Computed values

At the EAM (force field) level, MoW2Ta2 (R-3m) shows a volume of 17 Å³ per atom. At the r2SCAN meta-GGA level, a (001)-oriented surface of GeSi5 (P2_1/m) (9.5 Å film, hydrogen-capped) shows an ionization energy of 4.9 eV. At the AM05 level, Ba2LuScAu2Te6 (C2/m) shows a volume of 30 Å³ per atom. At the SCAN level, Mg4Ge2SnSiN8 (C2) shows a hole mass (harmonic mean over directions) of 0.704 m_e. At the HISS level, a neutral Ba-on-La antisite (site 1 of 2) in BaLa5S8 (I-4) (28-atom cell) shows a density of states within about 0.4 eV of the Fermi level of 0.410 states/eV per atom. According to AM05, a neutral Sb-on-Na antisite in CsNa2SbSe4 (I-42m) (32-atom cell, from the pure elements) (remark: doubtful: it includes the strain energy of another functional's geometry) has a formation energy of 3.0 eV. According to r2SCAN meta-GGA, the (110) surface of HfPdZn4 (P4/mmm) (10.6 Å film) has a density of states within about 0.2 eV of the Fermi level of 0.495 states/eV per atom. At the r2SCAN meta-GGA level, a (001)-oriented surface of MnMgF4 (C2/c) (5.5 Å film) shows a magnetic moment of 0.8 μB per atom. At the PET-OMat-S (machine-learned potential) level, a neutral Ga-on-Ni antisite in LaRh2NiGa4 (R-3m) (32-atom cell, from the pure elements) shows a formation energy of 1.5 eV. According to r2SCAN meta-GGA, a Cl-for-S substitution in a sheet of strontium dithionate (SrS2O6) (7.14% Cl) has an ionization energy of 6.3 eV. At the PBEsol+D3(BJ) level, a neutral Sb-on-As antisite (site 4 of 5) in Al8PAs5Sb2 (Pm) (48-atom cell, from the pure elements) (remark: doubtful: it includes the strain energy of another functional's geometry) shows a formation energy of 0.6 eV. At the rev-vdW-DF2 level, a (010)-oriented surface of HfCu2Sr2Se5 (C2/m) (4.0 Å film) shows an electron affinity of 3.4 eV. At the PET-OMat-S (machine-learned potential) level, PdCoFeMn (P4mm) (remark: doubtful: it relaxed to a cell whose proportions differ from the given one's by over 8%) shows an elastic constant C44 of 96.62 GPa, a Poisson's ratio (Hill average) of 0.323, a longitudinal speed of sound in a polycrystal of 4.759 km/s, a transverse speed of sound in a polycrystal of 2.431 km/s and an elastic Debye temperature of 344.2 K. According to HSEsol, a (101)-oriented surface of RhLaSb2 (P4/nmm) (12.0 Å film) has a density of states within about 0.2 eV of the Fermi level of 0.393 states/eV per atom. At the GFN1-xTB (tight binding) level, a neutral S antisite on the Se site in VW3S6Se2 (Imm2) (24-atom cell) (remark: doubtful: it relaxed to a cell whose proportions differ from the given one's by over 8%) shows a density of states within about 0.4 eV of the Fermi level of 0.469 states/eV per atom. At the mBEEF level, a Si-for-As substitution in Ag3Rb2FrAs2 (R-3m) (1 in 8) shows a net spin moment of the cell of 1 μB and a largest spin moment on one atom of 0.164 μB. At the r2SCAN+SOC level, a neutral Al-on-Nb antisite in NbMoAlC (P63mc) (32-atom cell) shows a density of states within about 0.4 eV of the Fermi level of 0.410 states/eV per atom. At the HSE06 hybrid DFT level, a (110)-oriented surface of Cu9Ag (Pmmm) (4.2 Å film) shows a calculated band gap of 0.0 eV. At the rVV10 level, AuGaTe2 (P1) shows a lattice constant a of 4.442 Å, a lattice constant b of 7.463 Å and a lattice constant c of 8.366 Å. According to GAM, a Si-for-Cu substitution in tetragonal CuSrO2 (1 in 8) (remark: doubtful: it includes the strain energy of another functional's geometry) has a substitution energy of -6.3 eV. According to PBE0, a neutral H-site vacancy (5-fold site) in MgFr2H4 (I4/mmm) (63-atom cell) has a calculated widest gap near the Fermi level of 2.454 eV, a calculated gap between filled and empty levels of 1.847 eV, a net spin moment of the cell of 1 μB and a largest spin moment on one atom of 0.038 μB. According to PET-OMat-S (machine-learned potential), Rh8Ru (I4/mmm) has a shear modulus (Hill average) of 148.0 GPa, a Young's modulus (Hill average) of 370.7 GPa, an elastic constant C11 of 465.6 GPa, an elastic constant C12 of 107.8 GPa, an elastic constant C13 of 175.3 GPa and an elastic constant C33 of 399.6 GPa. According to HSE06 hybrid DFT, a vanadium-for-Sc substitution (site 1 of 2) in Sc3Te4 (Cmmm) (1 in 12) has a substitution energy of 1.1 eV. According to DFT (PBEsol), SrTiF5 (C2/c) has a calculated widest gap near the Fermi level of 4.791 eV and a calculated gap between filled and empty levels of 0.281 eV. At the PBEsol+DMFT level, a Zn-for-Cr substitution in CrLiK2F6 (Fm-3m) (1 in 4) shows a largest lasting moment of a d shell in the paramagnet of 2.921 μB and a largest instantaneous moment of a d shell of 3.022 μB. At the DFT-LDA level, Te substituting for Cu in Ca2CuO3 (Immm) (1 in 5) (remark: doubtful: it includes the strain energy of another functional's geometry) shows a substitution energy of 1.3 eV. At the r2SCAN meta-GGA level, Hg2AgLi3Si2Se8 (P1) (remark: doubtful: it includes the strain energy of another functional's geometry) shows a formation energy of -0.7 eV per atom. According to r2SCAN+rVV10, Ge substituting for Al in NiCu2Al (I4/mmm) (11.1% Ge) has a density of states within about 0.4 eV of the Fermi level of 0.411 states/eV per atom. At the r2SCAN+SOC level, a Na-for-Hf substitution (site 2 of 2) in WZr2Hf2C5 (R3m) (1 in 6) (remark: doubtful: it includes the strain energy of another functional's geometry) shows a substitution energy of 7.1 eV. At the HSE06 hybrid DFT level, a Mg-for-Bi substitution (5-fold site) in Bi2Pd2Sr (P-1) (1 in 12) shows a substitution energy of 0.4 eV. At the DFT-LDA level, a (11-20)-oriented surface of Al6Au3Co (P3m1) (8.5 Å film) shows a work function of 4.8 eV. At the HSE06 hybrid DFT level, Np3YSb4 (Pm-3m) shows a calculated band gap of 0.0 eV.